Calculations on bcc Mo Σ3 (111)[1$\bar{1}$0] symmetric tilt grain boundary containing Br solute (lowest-energy interstitial site, one solute atom per 0.69 nm²) with DFT (r2SCAN) (remark: this method missed its lab check) yield a segregation energy from a substitutional site in bulk Mo (negative if bound) of -0.76 eV.
Calculations on Si-site Cd in quartz (silicon dioxide) in P3$_{2}$21 (charge +2, spin 2, about C2 symmetry, nucleus: O with 2 Si at 1.59 to 1.63 Å, 2.47 Å from the atom with the most spin, mean of 2 alike) with hybrid DFT (HSE06) (remark: a lower, rearranged state exists; the ground state is unsure) yield a net p spin on the atom (in its PAW sphere) of 0.093 electrons.
Calculations on a Ga atom (bonded to 4 O; 3.11 Å from the defect) at an O vacancy with one H 4.0 Å away (charge +1; as H on metal; the missing O was bonded to 1 In and 2 Zn; the metals nearest to the vacant site are Zn at 1.8 Å, In at 2.2 Å, Zn at 2.3 Å, In at 2.8 Å and Ga at 3.1 Å) in a-InGaZnO$_{4}$ (cooling rate 270 K/ps) with HSE06 on r2SCAN geometries (remark: such values missed their lab check; a learned potential made the glass; includes a lasting rearrangement of the glass) yield a quadrupole coupling C_Q of ⁷¹Ga of -21.2 MHz.
Calculations on an O atom (bonded to 2 In and 1 Ga; 3.40 Å from the defect) at an O vacancy (charge 0; the missing O was bonded to 4 In; nearest metals In at 1.8 Å, In at 1.9 Å, In at 1.9 Å, In at 3.6 Å and In at 3.7 Å) in amorphous In-Ga-Zn-O (In:Ga:Zn = 5:1:3) with HSE06 on r2SCAN geometries (remark: such values missed their lab check; a learned potential made the glass) yield a quadrupole coupling C_Q of ¹⁷O of 4.81 MHz.
With B3LYP-D4/C-PCM, we obtain for TS1 (AlCl2(H2O)-NHAl(OH)2(H2O) + H3PO4, Al–N cleavage, AlN cluster model, aq.) (3 further explicit waters, etchant at 1 mol/L, a path on which the metal first binds the new group; at this point: Al-O forms) a Al-N distance (bond to the leaving group) of 1.893 Å, a magnitude of the imaginary frequency of 97 cm-1, a Al-O distance (forming bond) of 2.598 Å and an angle between the forming bond and the bond to the leaving group of 78 degrees.
With PBEsol on HSE06 geometries, we obtain for N on O's site in bixbyite In2O3 in Ia-3 (charge +2, spin 1/2, about C1 symmetry, nucleus: In with 5 O at 2.09 to 2.19 Å, 3.45 Å from the atom with the most spin) (remark: the isotropic part lacks core polarization) an isotropic ¹¹⁵In hyperfine coupling a of -14.4 MHz and an axial ¹¹⁵In hyperfine coupling b (A∥ = a + 2b) of 1.08 MHz.
Calculations on EtSH adsorbed on AlN(10-10), with one NH2 on each top Al and one H on each top N (non-dissociative adsorption, θ = 1.08 nm⁻²) with HSE06-D3//r2SCAN+rVV10 (remark: not checked against measurements) yield an adsorption energy (negative if bound) of -0.51 eV.
With r2SCAN+rVV10, we obtain for a 5-atom Al cluster on bare rutile TiO2(110) (lowest flat-lying form) (remark: an atom lies within the surface; the lowest form lies wholly beneath the top layer; depends on the slab's thickness) a shortest Al-Al distance within the cluster of 2.87 Å, a shortest distance to a surface O atom of 1.80 Å, a net Bader charge on the cluster of 12.89 e, a net Hirshfeld spin moment on the cluster of 0.0 μB and an adhesion energy against the free cluster frozen in this shape (positive if bound) of 17.31 eV.
Calculations on an O vacancy near the interface of amorphous Al$_{2}$O$_{3}$ on one-layer WSe$_{2}$ (4.1 Å from interface 1 in a-Al$_{2}$O$_{3}$, coordinated by 4 Al) with r2SCAN+rVV10 (remark: one site in one model; one charge is only metastable; the glass itself may hold the carrier; includes a wider rearrangement of the stack; not converged with the cell's size; an unsure charge correction; a lower structure may be missing; the same calculation in HSE06 missed its lab check) yield a transition level above valence band of monolayer WSe2 (+2/+1) of 2.39 eV and a transition level above valence band of monolayer WSe2 (+2/0) of 1.95 eV.
Calculations on a Ga atom (bonded to 6 O; 2.66 Å from the defect) at interstitial H (charge -1; as a hydroxyl; nearest metals Ga at 2.4 Å, Ga at 2.7 Å, In at 2.7 Å, Ga at 2.8 Å and In at 3.2 Å) in non-crystalline In-Ga oxide of metal composition In:Ga = 1:5 with DFT (r2SCAN) (remark: not checked against measurements; a learned potential made the glass; it may ionize in a larger cell; metals trap two of the electrons, and in HSE06 such forms are almost never as stable as charge +1; without the cell's charged background, about 0.2 eV higher per unit of positive charge; with the core hole its sign may differ) yield an initial-state Ga 1s binding-energy shift (relative to its element's mean in the defect-free film) of -0.25 eV and an initial-state Ga 1s binding-energy shift (relative to the same atom without the defect) of 0.02 eV.
With ωB97X-D3(BJ), we obtain for the gas-phase protonolysis TS for IrF$_{6}$ + PH$_{3}$ → Ir(PH$_{2}$)F$_{5}$ + HF (quartet path, step 1 of 2) a magnitude of the imaginary frequency of 97 cm-1, a total Hirshfeld charge on the first reactant's atoms of -0.36 e and a net spin population on the first reactant's atoms of 2.03.
With TASK on r2SCAN geometries, we obtain for ZnTe (F-43m) with 6.25% of the Te atoms replaced by Cl (1.1×10²¹ cm⁻³) (regular array of uncharged dopant atoms, r2SCAN+rVV10-optimized cell of the undoped host, spin-orbit effects omitted) (remark: not checked against measurements; the sampled k-points may miss some valleys) a Fermi level above the conduction band edge (undoped host with as many electrons in jellium) of 0.592 eV.
Calculations on the gas-phase dissociation S(OH)(OtBu) → S(OtBu) + OH with r2SCAN-D4//ωB97X-D3(BJ) (remark: not checked against measurements) yield a bond dissociation energy at 0 K of 2.97 eV.
Calculations on an O atom (bonded to 1 In and 3 Ga at 1.86 to 2.39 Å) in non-crystalline In-Ga oxide of metal composition In:Ga = 1:2 (non-defective cell, melt-quench realization 7) with HSE06 on r2SCAN geometries (remark: such values missed their lab check; a learned potential made the glass) yield a quadrupole coupling C_Q of ¹⁷O of 3.80 MHz.
Calculations on the step CH$_{3}$NH* → CH$_{3}$* + NH* on the tetragonal polymorph of MoSi$_{2}$, (110) facet, Mo/Si-terminated with r2SCAN+rVV10//rev-vdW-DF2 (remark: not checked against measurements) yield a reaction energy (each species adsorbed separately) of -0.67 eV.
With rev-vdW-DF2, we obtain for H$_{2}$O$_{2}$* → OOH* + H* on acac-precovered Ir(111) (3.1 acac/nm²) (1.61 nm² cell, acac: acetylacetonate) (remark: this method missed its lab check on clean surfaces' barriers; the layer has a lower arrangement that the search missed; the search may have missed a lower arrangement of the layer; any barrier to entering the layer is left out) an energy of the transition state relative to the gas-phase reactant of 0.04 eV.
With DFT (r2SCAN), we obtain for Si-site Mo in silicon carbodiimide nitride (Si$_{2}$CN$_{4}$) in Aea2 (remark: the spin is unsure) a local moment on the Mo atom (charge 0, in its PAW sphere) of 1.58 μB, a local moment on the Mo atom (charge -1, in its PAW sphere) of 2.43 μB and a local moment on the Mo atom (charge -3, in its PAW sphere) of 0.84 μB.
With HSE06 on r2SCAN geometries, we obtain for N substituting for C at the C core of a 30° Shockley partial in silicon carbide (SiC) in F$\bar{4}$3m (Burgers vector 1/6⟨112⟩, line along ⟨110⟩, glide plane (111), core structure: glide set, with its core atoms paired along the line, one defect per 12.3 Å of line) (remark: the same calculation in r2SCAN missed its lab check in Si) a binding energy to the dislocation (positive if they attract, Fermi level 0.53 eV above the valence band) of 0.40 eV and a binding energy to the dislocation (positive if they attract, Fermi level 2.23 eV above the valence band) of 2.40 eV.
With PBEsol on HSE06 geometries, we obtain for a defect pair of Zr-site Al and Zr-site Ta in monoclinic zirconium dioxide (charge -1, spin 1/2, about C1 symmetry, nucleus: Zr with 7 O at 2.06 to 2.34 Å, 3.24 Å from the atom with the most spin) (remark: not checked against measurements) a quadrupole coupling eQVzz/h of ⁹¹Zr of 21.5 MHz.
Calculations on Sr in place of Pb at the 180° domain wall on (110) in tetragonal PbTiO3 (with a and b clamped to SrTiO3, charge 0, defect at (0, 0, 0) of the non-polar parent's cell, one defect per 91 Å² of wall) with PBEsol on r2SCAN+rVV10 geometries (remark: not checked against measurements) yield a barrier for the wall to step through the defect (easier direction) of 0.284 eV, a barrier for the wall to step through the defect (harder direction) of 0.285 eV, a highest overall climb for the wall to pass the defect (easier direction) of 0.407 eV, a highest overall climb for the wall to pass the defect (harder direction) of 0.407 eV and a barrier for the same area of wall without the defect of 0.330 eV.
With optB88-vdW//rev-vdW-DF2, we obtain for SiH4 adsorbed on Ni/Si-terminated NiSi(111) precovered with 1.7 CH2CHCH2 per nm² (1.16 nm² cell) (remark: the same calculation in rev-vdW-DF2 missed its lab check on clean surfaces; it may split as it lands; it binds differently on the clean surface) a change in adsorption energy from the clean surface (positive if weaker) of 0.10 eV.
Calculations on an extra He atom in amorphous TiN (mean over cells) with r2SCAN on a learned potential's geometries (remark: a learned potential made the glass) yield a mean hop length along the easiest endless path of 2.0 Å.
With RPBE//rev-vdW-DF2, we obtain for the reaction Co(iPr-dad)2* → Co(CH3CH(CH3)NCHCNCH(CH3)CH3)(iPr-dad)* + H* on Si-terminated CoSi2(111) precovered with 16.1 Si per nm² (1.49 nm² cell, iPr-dad: 1,4-diisopropyl-1,4-diazabutadiene) (remark: the barrier may be too high, as the path starts above the reactants' lowest state; it binds differently on the clean surface) an energy of the transition state less that on the clean surface, both relative to the gas of 0.32 eV.
Calculations on a hexagonal wurtzite Al$_{0.67}$Sc$_{0.33}$N(0001) slab between the Ti-terminated (111) surfaces of two TiN electrodes shorted together (8 cation planes thick, ordered alloy with zigzag chains of the rarer cation, rock-salt TiN strained to fit the film, abrupt single-domain model, with Ta in place of the metal of the electrode's first plane at its top interface, polarized away from the top interface, at the interface that the polarization points toward) with r2SCAN+rVV10 (remark: not checked against measurements; the electrode is strained by up to 5.6%; an electrode reconstructed) yield a distance from the film's outermost cations to the electrode's first plane of 2.58 Å, a buckling of the electrode's first plane of 0.28 Å, a Bader charge of the nearer half of the electrode of 0.31 e/nm², a mean Bader charge of the film's outermost N of -2.23 e and a greatest height of the film's N beyond its outermost cations of -0.51 Å.